Computed values

HSE06 hybrid DFT gives TiVO3 [R3c] (remark: not the ground state; doubtful: it includes the strain energy of another functional's geometry) an energy of mixing from V2O3 and Ti2O3 in the R-3c structure of -59.85 meV/atom.